rev-vdW-DF2 gives Al(CH3)3 adsorbed on Al/Rh-terminated RhAl(110) precovered with 3.0 PF3 per nm² (1.01 nm² cell) (remark: this method missed its lab check on clean surfaces; a bond is so stretched that an adsorbate may be little more than its pieces; an adsorbed state may be short-lived) an adsorption energy (negative if bound) of -1.24 eV and a change in adsorption energy from the clean surface (positive if weaker) of 0.23 eV.
HSE06 on r2SCAN geometries predicts that an O atom (bonded to 1 In and 3 Zn; 3.57 Å from the defect) at interstitial H (charge +1; as a hydroxyl; nearest metals Zn at 2.3 Å, Ga at 2.6 Å, Ga at 2.7 Å, In at 2.9 Å and Zn at 2.9 Å) in amorphous In-Ga-Zn-O (In:Ga:Zn = 1:1:4) (remark: such values missed their lab check; a learned potential made the glass; the sign means little, as η is near 1) has a quadrupole coupling C_Q of ¹⁷O of 2.92 MHz.
G₀W₀@r2SCAN + r2SCAN relaxation energies predicts that Ag$_{Zr}$ in ZrO$_2$ (space group P4$_2$/nmc) (remark: less sure for a partly filled d or f shell; the host's gap may be too narrow; not converged with the cell's size; not checked against measurements) has a transition level above valence band (+1/-1) of 1.45 eV.
RPBE//r2SCAN+rVV10 gives the reaction HCl(g) → Cl* + H* (dissociative adsorption) at two atoms of one trimer (bare As and bare As) on clean InAs(111)B-2×2 (1.92 nm² cell) (remark: not checked against measurements) an adsorption energy before reaction (negative if bound) of 0.00 eV, a reaction energy (from the separated reactants to the product) of 1.14 eV and a reaction energy (from the separated reactants to the product, at the best site found) of 1.13 eV.
HISS predicts that an N dangling bond (backed by two Si) with Se in place of the N near the interface of Si$_4$O$_5$N$_2$ on Si(001) (at a depth of 3.7 Å in amorphous Si$_4$O$_5$N$_2$ from interface 2) (remark: one site in one model; not checked against measurements) has a passivation reaction energy (negative if exothermic) exchanging atoms with trigonal Se and N2 molecules (Fermi level at mid-gap of Si) of -0.83 eV.
PBE0-D3(BJ)//ωB97X-D3(BJ) predicts that the gas-phase conversion of TaI$_5$ to Ta(PH$_2$)I$_4$ via protonolysis by PH$_3$ with release of HI (remark: the same calculation in ωB97M-V missed its lab check on transition metals' reaction enthalpies) has a reaction enthalpy at 298 K of 61.0 kJ/mol.
rev-vdW-DF2 with HSE06 band edges gives Co$_{Al}$ in Al$_2$SbAs (space group P-4m2) (ordered alloy, elemental reference states for all atomic chemical potentials) (remark: not checked against measurements) a formation energy with Fermi level in mid gap of 1.99 eV and a most stable charge with Fermi level in mid gap of 0.00 e.
r2SCAN gives HfO$_2$:In (Pca2₁, 6.25% cation-site substitution, 1.56% of O sites vacant for charge balance) (epitaxially strained to the (001) plane of the polar phase at -2% biaxial strain, in its own lowest-energy orientation, single Hf$_{30}$In$_2$O$_{63}$ SQS) (remark: not checked against measurements) an energy relative to the polar Pca21 film of -24.6 meV per formula unit.